the gas-phase dissociation POF → PF + O
functional: PBE0-D3(BJ)//ωB97X-D3(BJ)
remark: not checked against measurements
bond dissociation energy (BDE) at 0 K: 6.77 eV

loss of OH from La(OH)3 to give La(OH)2 in the gas phase
functional: PBE0-D3(BJ)//ωB97X-D3(BJ)
remark: not checked against measurements
bond dissociation energy (BDE) at 0 K: 4.99 eV

gas-phase dissociation V(NMe2)3 → V(NMe2)2 + NMe2
functional: ωB97M-V//ωB97X-D3(BJ)
remark: not checked against measurements
bond dissociation energy (BDE) at 0 K: 3.04 eV

the gas-phase dissociation As(OEt)3 → As(OEt)2 + OEt
functional: B2GP-PLYP-D3(BJ)//ωB97X-D3(BJ)
remark: not checked against measurements; a structure keeps a stray imaginary mode
bond dissociation energy (BDE) at 0 K: 3.32 eV

the gas-phase dissociation SeCl(NEtMe) → Se(NEtMe) + Cl
functional: B2GP-PLYP-D3(BJ)//ωB97X-D3(BJ)
remark: not checked against measurements
bond dissociation energy (BDE) at 0 K: 2.48 eV

the gas-phase dissociation HfCl3(NHMe) → HfCl2(NHMe) + Cl
functional: CCSD(T)//ωB97X-D3(BJ)
remark: not checked against measurements
bond dissociation energy (BDE) at 0 K: 5.27 eV

the gas-phase dissociation MoCp2Cl2 → MoCp2Cl + Cl
functional: PBE0-D3(BJ)//ωB97X-D3(BJ)
remark: not checked against measurements
bond dissociation energy (BDE) at 0 K: 2.87 eV

gas-phase dissociation MeSH → SMe + H, parent molecule: methanethiol
functional: CCSD(T)//ωB97X-D3(BJ)
remark: not checked against measurements
bond dissociation energy (BDE) at 0 K: 3.66 eV

the gas-phase dissociation ReCl3 → ReCl2 + Cl
functional: B2GP-PLYP-D3(BJ)//ωB97X-D3(BJ)
remark: not checked against measurements
bond dissociation energy (BDE) at 0 K: 3.33 eV

the gas-phase dissociation SnCl2(OMe2) → SnCl2 + Me2O
functional: PBE0-D3(BJ)//ωB97X-D3(BJ)
remark: not checked against measurements
bond dissociation energy (BDE) at 0 K: 0.70 eV

gas-phase bond fission of MoOF4 yielding MoOF3 + F
functional: PBE0-D3(BJ)//ωB97X-D3(BJ)
remark: not checked against measurements
bond dissociation energy (BDE) at 0 K: 4.28 eV

the gas-phase dissociation AlMe2(AsH3) → AlMe(AsH3) + CH3
functional: PBE0-D3(BJ)//ωB97X-D3(BJ)
remark: not checked against measurements
bond dissociation energy (BDE) at 0 K: 2.21 eV